With DFT-r2SCAN, we obtain for an O vacancy near the interface of SiO2 on the polar faces of Al0.25Ga0.75N (3.0 Å into the amorphous SiO2 from interface 1, the metal face, (0001), of Al0.25Ga0.75N against SiO2, total charge 0, reaction: Si-Si + a free H atom → Si• + H-Si, or a bridge of H) (remark: one path at one site in one model; not checked against measurements) a forward barrier of 0.16 eV, a reverse barrier of 0.84 eV and a reaction energy (final less initial state) of -0.69 eV.
With HSE06 ΔSCF on r2SCAN+rVV10 geometries, we obtain for an N atom (bonded to 3 Si) of intact adsorbed trisilylamine on bare anatase TiO2(101) (coverage 0.86 per nm²) (remark: not checked against measurements; at best metastable, as a reacted form is lower) a core-level N 1s binding-energy shift (relative to N bonded to 3 Si in gaseous SiH3(NSi2H6)) of -0.26 eV.
Calculations on the elementary step *IrF → *Ir + *F on Ir(100) with optB88-vdW//rev-vdW-DF2 (remark: the same calculation in rev-vdW-DF2 missed its lab check) yield an activation barrier from the adsorbed reactant of 1.36 eV.
With r2SCAN+rVV10, we obtain for a P4mm PbTiO3(001) ferroelectric capacitor with RuO2-terminated SrRuO3(001) top and bottom electrodes in short circuit (17 cation planes thick, PbO-terminated, cubic perovskite SrRuO3 electrodes strained to the film, abrupt single-domain model, with Ca replacing all outermost cations at the top interface, P pointing toward the top interface, planes counted from the bottom interface) (remark: not checked against measurements) a mean cation Bader charge in cation plane 1 of 1.46 e, a mean cation Bader charge in cation plane 2 of 2.31 e, a mean cation Bader charge in cation plane 3 of 1.44 e, a mean cation Bader charge in cation plane 4 of 2.31 e, a mean cation Bader charge in cation plane 5 of 1.44 e and a mean cation Bader charge in cation plane 6 of 2.31 e.
With r2SCAN ΔSCF on r2SCAN+rVV10 geometries, we obtain for an N atom (in H6NSi2; bonded to 2 Si, and to Hf of the surface) of reacted trisilylamine (split into H6NSi2 (on Hf) and SiH3 (on O)) on surface-fluorinated monoclinic HfO2(001) bearing 7.6 bridging fluorine atoms per square nanometer (adsorbate coverage of 0.95 per nm²) (remark: its lab check passed, but had no case like this; one of several forms of this termination; the surface is metastable, as it has a lower form; other products may be lower) a core-level N 1s binding energy (from the vacuum level of the adsorbate-free surface, calibrated to one measured line) of 402.30 eV.
With DFT-HSE06, we obtain for Fe(Ga)-F(N) in wurtzite GaN (charge +1, spin 2, about Cs symmetry, nucleus: Ga with 4 N at 1.92 to 1.96 Å, 3.21 Å from the atom with the most spin, mean of 2 alike) a quadrupole coupling eQVzz/h of ⁶⁹Ga of 6.24 MHz, a field-gradient asymmetry η of 0.39, a net spin on the atom (in its Voronoi cell) of 0.009 electrons, a net s spin on the atom (in its PAW sphere) of 0.003 electrons, a net p spin on the atom (in its PAW sphere) of 0.005 electrons and a net d spin on the atom (in its PAW sphere) of 0.003 electrons.
With PBEsol on HSE06 geometries, we obtain for Co(Hf) in zircon-type HfSiO4 (charge +1, spin 3, about C1 symmetry, nucleus: Co with 5 O at 1.93 to 2.13 Å, part of the defect and with the most spin) (remark: a lower, rearranged state exists; the ground state is unsure) a net spin on the atom (in its Voronoi cell) of 3.072 electrons.
With RPBE on rescaled r2SCAN geometries, we obtain for a free-standing 0.64 nm thick (110) film of Nb3Al (Pm-3n) (7 atomic layers, both faces Nb-terminated and cut 0.92 Å above the next Al layer, 300 K, current along [1-10]) (remark: not checked against measurements) a ballistic conductance per width of 3.94 G₀/nm, a ballistic conductance per cross-sectional area of 0.471 ×10¹⁵ S/m², a ratio to the bulk's ballistic conductance per area of 0.476 and a ratio to the bulk's conductivity (at the same constant relaxation time) of 0.508.
Calculations on the O interstitial near the Al2O3/4H-SiC(0001) interface (0.4 Å into the amorphous Al2O3 from interface 2, the C face, (000-1), of 4H-SiC against Al2O3, bonded to 1 C + 2 Si at charge +2, bonded to 1 Al + 1 C at charge -2) with HISS (remark: one site in one model; its depth differs with its charge; the same calculation in HSE06 missed its lab check) yield a transition level above valence band of 4H-SiC (+2/0) of 0.39 eV.
Calculations on the SiH4* → SiH3* + H* step on a CoSi(100) slab with Co/Si termination and 0.6 iPr-dad per nm² already adsorbed (1.56 nm² cell, iPr-dad: 1,4-diisopropyl-1,4-diazabutadiene) with rev-vdW-DF2 (remark: the saddle has no imaginary mode on a rigid slab; the saddle is mainly another motion than the bond's breaking) yield a Si-H distance in the transition state (breaking bond) of 1.97 Å, a net Bader charge on the adsorbate in the transition state of -0.12 e and a zero-point correction to the forward barrier of -0.04 eV.
Calculations on (0001)-oriented wurtzite Al0.67Sc0.33N between shorted (110)-oriented molybdenum electrodes (8 cation planes thick, ordered alloy with zigzag chains of the rarer cation, bcc Mo strained to fit the film, single domain, with 1/3 O added for each outermost cation at its top interface, polarized toward the top interface, planes counted from the interface that the polarization points away from) with r2SCAN+rVV10 (remark: not checked against measurements; an interface reacted) yield an out-of-plane polar cation-anion offset in cation plane 7 of 0.51 Å and an out-of-plane polar cation-anion offset in cation plane 8 of 0.34 Å.
With binary-encounter-Bethe (BEB) theory on Hartree-Fock orbitals with an ωB97M-V threshold, we obtain for gaseous GeCl3(OH) (name: trichloro(hydroxy)germane) (remark: this method missed its lab check) a peak total electron-impact ionization cross section of 12.8 Å².